Calculated properties

PBEsol predicts that Ta substituting for Th in ThSc3As4 in Pm-3m (1 in 4) has a substitution energy E<sub>sub</sub> of 1.21 eV.
SevenNet-0+D3(BJ) (machine-learned potential) gives a sheet of Hf2ZrS6 in P-31m (4 layers) a cleavage energy E<sub>cl</sub> of 0.44 J/m^2.
PET-OMAD-S (machine-learned potential) gives a two-dimensional (2D) nanosheet of Se<sub>6</sub>Sn<sub>2</sub>Zr in C2/m (1L) (remark: doubtful: it includes the strain energy of another functional's geometry) a formation enthalpy of -0.63 eV atom⁻¹.
r2SCAN gives alpha-cristobalite germanium oxide a calculated lowest direct bandgap of 3.879 eV. When GeO2 (rutile, P42/mnm) is measured, the band gap is 4.68 eV.
PBE gives CdS<sub>4</sub>SiZn in Imma a formation enthalpy of -0.50 eV atom⁻¹.
PBE gives ε-dititanium nitride(001) in P4<sub>2</sub>/mnm (7.5 Å thick layer) a calculated E<sub>g</sub> of 0.00 eV.
LDA gives the (110) surface of B2 WMo in Pm-3m (17.9 Å film) (remark: doubtful: it includes the strain energy of another functional's geometry) a surface energy γ of 3.45 J/m^2.
GFN1-xTB (tight binding) gives CGe<sub>3</sub>Si<sub>4</sub> in Cm a density of states within about 0.4 eV of the Fermi energy of 0.091 states/eV per atom.
PBEsol gives the (110) surface of B2 CoFe in Pm-3m (5.9 Å film) an average nearest-neighbor distance of 2.399 angstrom, a geometric slab thickness excluding atomic radii of 4.009 angstrom and a separation of the closest pair of atoms of 2.364 angstrom.
LDA predicts that the Mg<sub>Zn</sub> defect (next to 8 Al and 4 Zn) in Al<sub>5</sub>Zn<sub>3</sub> in P2/m (sublattice concentration 1/12) (remark: doubtful: the k-mesh, or the interpolation on it, may be too coarse) has a density of states within about 0.4 eV of the Fermi energy of 0.322 states/eV per atom.
PBE gives the (001) surface of B20 MnSi in P213 (8.9 Å film) (remark: doubtful: it includes the strain energy of another functional's geometry) a surface energy γ of 2.07 J/m^2.
PBEsol predicts that Ge<sub>2</sub>Mg<sub>6</sub>Si in Immm has an a-axis length of 4.491 angstrom, a unit-cell edge length b of 6.345 angstrom and a c-axis length of 13.46 angstrom.
PET-OMat-S (machine-learned potential) gives Nb<sub>5</sub>Te<sub>4</sub>(001) in I4/m (7.3 Å thick layer) a surface energy γ of 1.04 J/m^2.
r²SCAN+D3(BJ) gives the Ge<sub>Ga</sub> defect (site 3 of 4) in As<sub>5</sub>Ga<sub>6</sub>Sb in R3 (sublattice concentration 1/12) a calculated gap between the highest occupied and lowest unoccupied levels of 0.000 eV.
HSE06@PBE predicts that SeTeZn<sub>2</sub>(11-20) in P3m1 (4.1 Å thick layer) has a VBM depth below vacuum of 6.37 eV.
PBEsol gives the (001) surface of PtNi2 in Immm (11.6 Å film) a density of states within about 0.2 eV of the Fermi energy of 1.663 states/eV per atom, a spin polarisation of the electronic states near the Fermi level of -66.67 % and a maximum site-projected spin moment of 0.822 μ_B.